First-principles data

Q: What does TASK on r2SCAN+rVV10 geometries give for 2H-WS$_{2}$:N (P63/mmc, 6.25% S-site substitution, [N] = 2.3×10²¹ cm⁻³) (bulk layered crystal, periodic array of neutral dopants, at the undoped r2SCAN+rVV10 lattice, no spin-orbit coupling) (remark: not checked against measurements; its carriers are neither clearly free nor bound)?
A: The energy of the conduction valley at 0.25 of the way from K to H relative to the band edge (undoped host) is 0.023 eV and the change on doping in the energy of the conduction valley at 0.25 of the way from K to H relative to the band edge is -0.260 eV.

Task: estimate the r2SCAN on r2SCAN+rVV10 geometries result for 2H-WS$_{2}$:Cl (P63/mmc, 6.25% S-site substitution, [Cl] = 2.3×10²¹ cm⁻³) (bulk layered crystal, periodic array of neutral dopants, at the undoped r2SCAN+rVV10 lattice, no spin-orbit coupling) (remark: not checked against measurements).
Answer: energy of the conduction valley at 0.25 of the way from K to H relative to the band edge (undoped host) 0.168 eV and change on doping in the energy of the conduction valley at 0.25 of the way from K to H relative to the band edge 0.199 eV

Q: What does TASK on r2SCAN+rVV10 geometries give for 2H-phase WSe$_{2}$ (P63/mmc) with 1.56% N-for-Se substitution (dopant concentration 5.0×10²⁰ cm⁻³) (bulk layered crystal, periodic array of neutral dopants, at the undoped r2SCAN+rVV10 lattice, no spin-orbit coupling) (remark: not checked against measurements; its carriers are neither clearly free nor bound)?
A: The energy of the conduction valley at 0.25 of the way from K to H relative to the band edge (undoped host) is 0.097 eV, the change on doping in the energy of the conduction valley at 0.25 of the way from K to H relative to the band edge is -0.082 eV and the depth of the valence valley at K below the valence band edge (undoped host) is 0.222 eV.

Q: What does TASK on r2SCAN+rVV10 geometries give for 2H-WS$_{2}$:Br (P63/mmc, 6.25% S-site substitution, [Br] = 2.3×10²¹ cm⁻³) (bulk layered crystal, periodic array of neutral dopants, at the undoped r2SCAN+rVV10 lattice, no spin-orbit coupling) (remark: not checked against measurements; its carriers are neither clearly free nor bound)?
A: The energy of the conduction valley at 0.25 of the way from K to H relative to the band edge (undoped host) is 0.022 eV.

Q: What does LAK on r2SCAN+rVV10 geometries give for 2H-phase WS$_{2}$ (P63/mmc) with 2% Nb-for-W substitution (dopant concentration 3.7×10²⁰ cm⁻³) (bulk layered crystal, periodic array of neutral dopants, at the undoped r2SCAN+rVV10 lattice, no spin-orbit coupling) (remark: not checked against measurements)?
A: The energy of the conduction valley at 0.25 of the way from K to H relative to the band edge (undoped host) is 0.163 eV and the change on doping in the energy of the conduction valley at 0.25 of the way from K to H relative to the band edge is 0.009 eV.

Q: What does LAK on r2SCAN+rVV10 geometries give for 2H-WS2 (P63/mmc) with Nb on 3.12% of the W sites (5.7×10²⁰ cm⁻³) (bulk layered crystal, periodic array of neutral dopants, at the undoped r2SCAN+rVV10 lattice, no spin-orbit coupling) (remark: not checked against measurements)?
A: The energy of the conduction valley at 0.25 of the way from K to H relative to the band edge (undoped host) is 0.163 eV and the change on doping in the energy of the conduction valley at 0.25 of the way from K to H relative to the band edge is 0.017 eV.

Q: What does TASK on r2SCAN+rVV10 geometries give for 2H-phase MoSe$_{2}$ (P63/mmc) with 1.56% N-for-Se substitution (dopant concentration 5.0×10²⁰ cm⁻³) (bulk layered crystal, periodic array of neutral dopants, at the undoped r2SCAN+rVV10 lattice, no spin-orbit coupling) (remark: not checked against measurements; its carriers are neither clearly free nor bound)?
A: The energy of the conduction valley at 0.25 of the way from K to H relative to the band edge (undoped host) is 0.033 eV, the change on doping in the energy of the conduction valley at 0.25 of the way from K to H relative to the band edge is -0.080 eV and the depth of the valence valley at K below the valence band edge (undoped host) is 0.329 eV.

Task: estimate the LAK on r2SCAN+rVV10 geometries result for 2H-phase WSe$_{2}$ (P63/mmc) with 2.08% N-for-Se substitution (dopant concentration 6.7×10²⁰ cm⁻³) (bulk layered crystal, periodic array of neutral dopants, at the undoped r2SCAN+rVV10 lattice, no spin-orbit coupling) (remark: not checked against measurements; its carriers are neither clearly free nor bound).
Answer: energy of the conduction valley at 0.25 of the way from K to H relative to the band edge (undoped host) 0.263 eV, change on doping in the energy of the conduction valley at 0.25 of the way from K to H relative to the band edge -0.107 eV and depth of the valence valley at K below the valence band edge (undoped host) 0.222 eV

Task: estimate the r2SCAN on r2SCAN+rVV10 geometries result for 2H-phase WS$_{2}$ (P63/mmc) with 1.56% Br-for-S substitution (dopant concentration 5.7×10²⁰ cm⁻³) (bulk layered crystal, periodic array of neutral dopants, at the undoped r2SCAN+rVV10 lattice, no spin-orbit coupling) (remark: not checked against measurements).
Answer: energy of the conduction valley at 0.25 of the way from K to H relative to the band edge (undoped host) 0.168 eV and change on doping in the energy of the conduction valley at 0.25 of the way from K to H relative to the band edge 0.100 eV

Task: estimate the LAK on r2SCAN+rVV10 geometries result for 2H-WS2 (P63/mmc) with Ta on 2% of the W sites (3.7×10²⁰ cm⁻³) (bulk layered crystal, periodic array of neutral dopants, at the undoped r2SCAN+rVV10 lattice, no spin-orbit coupling) (remark: not checked against measurements).
Answer: energy of the conduction valley at 0.25 of the way from K to H relative to the band edge (undoped host) 0.163 eV and change on doping in the energy of the conduction valley at 0.25 of the way from K to H relative to the band edge 0.007 eV

Task: estimate the TASK on r2SCAN+rVV10 geometries result for 2H-phase WSe$_{2}$ (P63/mmc) with 4.17% Re-for-W substitution (dopant concentration 6.7×10²⁰ cm⁻³) (bulk layered crystal, periodic array of neutral dopants, at the undoped r2SCAN+rVV10 lattice, site symmetry mm2, no spin-orbit coupling) (remark: not checked against measurements; another form is close in energy, and other methods may prefer it).
Answer: energy of the conduction valley at 0.25 of the way from K to H relative to the band edge (undoped host) 0.096 eV, depth of the valence valley at K below the valence band edge (undoped host) 0.222 eV and change on doping in the depth of the valence valley at K below the valence band edge -0.015 eV

Task: estimate the r2SCAN on r2SCAN+rVV10 geometries result for 2H-phase MoSe$_{2}$ (P63/mmc) with 2.08% P-for-Se substitution (dopant concentration 6.7×10²⁰ cm⁻³) (bulk layered crystal, periodic array of neutral dopants, at the undoped r2SCAN+rVV10 lattice, no spin-orbit coupling) (remark: not checked against measurements).
Answer: energy of the conduction valley at 0.25 of the way from K to H relative to the band edge (undoped host) 0.179 eV, change on doping in the energy of the conduction valley at 0.25 of the way from K to H relative to the band edge -0.024 eV, depth of the valence valley at K below the valence band edge (undoped host) 0.323 eV and change on doping in the depth of the valence valley at K below the valence band edge 0.057 eV